DFT results

At the LDA level, Co4Ni3Cu (Pmmm) shows a mean atomic volume of 10 Å^3/atom.